Compound, Symmetry, Case, Theory, Remark, Result, experimental value
purple gold (AuAl2), -, (111) face, r2SCAN, -, specific surface energy 1.21 J/m2, -
MgZr4, No. 87, -, r2SCAN, -, mass density 5.64 g cm⁻³; decomposition energy ΔEd (compound minus competing phases) 66 meV/atom; atomization energy per atom 4.84 eV atom⁻¹; D(EF) 0.98 per eV per atom, -
trinickel tellurate, No. 146, "ion: Cu, by: interstitial, directions: 1", "a search for hops corrected in HSE06 (with a learned potential, which alone relaxed some or all structures)", -, lowest barrier to long-range interstitial Cu migration with the HSE06 hybrid functional 1.50 eV, -
K2BeS2, No. 72, -, r2SCAN, -, B0 31 GPa, -
LaHo3(OH)12, No. 174, -, HSE06, 4f levels left out, calculated VBM–CBM gap 5.44 eV, -
aluminium metaborate(201) slab, No. 12, -, r²SCAN+rVV10, the crystal distorts in a learned potential, IE (semilocal DFT) 7.75 eV; electron affinity Eea calculated with a semilocal XC functional 1.94 eV, -
NaBaHfSbO6, No. 129, -, HSE06, -, total magnetic moment per atom 0.00 Bohr magnetons per atom, -
beta-germanium(IV) selenide, -, -, r²SCAN+rVV10, -, mass density 4.34 g cm⁻³; decomposition energy ΔEd (compound minus competing phases) 9 meV/atom; atomization energy per atom 3.45 eV atom⁻¹, "density = 4.39 g/cm³ (layered, α-GeS2 type); GeSe2 (phase not stated): cohesive energy = 3.14 eV per atom (heats of formation)"
SrO2, I4/mmm, -, MS2, -, mass density 4.74 g cm⁻³, density = 4.7 g/cm³ (tetragonal)
Zr9C6As4, No. 12, -, r2SCAN, -, mass density 6.45 g cm⁻³; decomposition energy ΔEd (compound minus competing phases) 96 meV/atom; atomization energy per atom 6.70 eV atom⁻¹; D(EF) 0.27 per eV per atom, -
Co3IrGe3Sb6Se3, No. 148, -, r²SCAN+rVV10, -, B0 95 GPa, -
Cr3MoO6, No. 146, -, r²SCAN+U, -, total magnetic moment per atom 0.00 Bohr magnetons per atom, -
CaIr, No. 194, -, r2SCAN, -, total magnetic moment per atom 0.00 Bohr magnetons per atom, -
ScHf4C5, I4/m, dilute O solute, r2SCAN, -, ΔH_sol(O on C site) -6.25 eV; solution energy of O on the C site at saturation 0.24 eV; volume change per O atom substituting for C -1.5 Å³, -
TcSi15N31F, No. 146, -, r2SCAN, the magnetic order is undecided, total magnetic moment per atom 0.06 Bohr magnetons per atom, -
TlDy15O23(O2), No. 1, -, "derived from HSE06, and from the study of self-trapping (r²SCAN, with the carrier's self-interaction removed), with any spin-orbit correction", 4f levels left out, calculated Eg (incl. any SOC shift) − STH level depth 1.70 eV, -
bismuth orthoborate, No. 14, -, DD-r²SCANH with spin-orbit coupling, -, calculated VBM–CBM gap 4.55 eV, -
Cs3KW2S8, No. 15, -, HSE06+D3, -, calculated VBM–CBM gap 2.92 eV, -
WMoO6, No. 14, -, r2SCAN, -, total magnetic moment per atom 0.00 Bohr magnetons per atom, -
CsPr3Ru6Ir2Si6As2, P-4m2, -, r2SCAN, -, mass density 8.02 g cm⁻³; decomposition energy ΔEd (compound minus competing phases) 46 meV/atom; D(EF) 0.31 per eV per atom, -
tetragonal calcium titanium trioxide, -, -, r²SCANh, -, ΔEf -3.46 eV atom⁻¹, "CaTiO3 (orthorhombic perovskite, Pnma): formation enthalpy = -1660.6 kJ/mol (298 K)"
Mg6SbAsN2, Pmma, -, r²SCAN+rVV10, -, B0 92 GPa, -
Y2AlIrMo2O12, No. 4, -, r2SCAN, -, shear modulus 90 GPa; modulus of elasticity 233 GPa, -
GeMoO5, P2/c, -, r²SCAN+U+rVV10, -, atomic volume 12.1 Å³ per atom, -